DFT results

Within PBE, ordered Ta0.5Nb0.5N (1 0 0) (Imm2, orthorhombic) (5.9 Å slab) is found to have a surface energy of 2.90 J/m2.
Ge8S4TeSe3 (Cm) was studied in rev-vdW-DF2, where its volume equals 22.9 Å³/atom.
The (0001) surface of K3Sb (P63/mmc) (10.7 Å film) was studied in PET-OMat-S (machine-learned potential), where its surface energy equals 0.17 J/m2.
Within PBE, ordered W0.5Mo0.5Si2 (1 0 0) (Cmmm, orthorhombic) (6.8 Å slab) is found to have a work function of 4.25 eV.
SnPbGe2Se4 (P4/mmm, tetragonal) was studied in PBEsol, where its bulk modulus equals 59 GPa.
Within PBEsol, a neutral Pd vacancy in FePd (R-3m) (32-atom cell) is found to have a density of states within about 0.4 eV of the Fermi level of 0.977 states/eV per atom, a spin polarisation near the Fermi level of -61.79 %, a net spin moment of the cell of 49.96 μB and a largest spin moment on one atom of 2.881 μB.
Within r2SCAN, a neutral vacant arsenic site (Va(As)) in cristobalite-type BAsO4 (I-4, tetragonal) (30-atom cell, chemical potentials of the pure elements) is found to have a formation energy of 9.43 eV.
Within revPBE, an aluminum-on-carbon substitution (Al(C)) in SiC2N4 (Pn-3m, cubic) (site fraction 1/8) (remark: doubtful: it includes the strain energy of another functional's geometry) is found to have a substitution energy of 2.60 eV.
Within PBEsol, a neutral vacant germanium site (Va(Ge)) (site 1 of 3) in ordered Si0.25Ge0.75 (P-6m2, hexagonal) (32-atom supercell) is found to have a mean outward shift of the defect site's first shell of neighbours of -0.303 Å and a largest shift of a host atom of 0.314 Å.
In2GaAlN4 (11-20) (P3m1, trigonal) (5.1 Å slab) was studied in HSE06@PBE, where its ionization energy equals 6.01 eV.
β-RuP4 (0 0 1) (18.5 Å slab) was studied in LDA, where its calculated band gap equals 0.34 eV. Experimentally, bulk RuP4 (h, triclinic, P-1) has a band gap of 0.64 eV (powder, 400 to 550 K, thermal gap, twice the resistivity activation energy, resistivity vs temperature).
A nanosheet of Ga3SeS2 (C2/m, monoclinic) (3L) was studied in RPBE+D4, where its cleavage energy equals 0.44 J/m2.
A zirconium-on-germanium substitution (Zr(Ge)) in a sheet of GeSe2 (site fraction 1/12) was studied in LDA, where its work function equals 5.89 eV.
Within PBEsol+D3, Rb12IClBr10 (C2/m, monoclinic) (remark: doubtful: it includes the strain energy of another functional's geometry) is found to have a formation energy of -1.99 eV/atom.
HfZrVN3 (P3m1, trigonal) was studied in vdW-DF-cx (remark: doubtful: the cell's symmetry or starting geometry may have kept it from a lower structure), where its density of states within about 0.4 eV of the Fermi level equals 0.539 states/eV per atom.
Within PBEsol, ordered W0.75Mo0.25 (P21/m, monoclinic) is found to have a shortest distance between two atoms of 2.725 Å.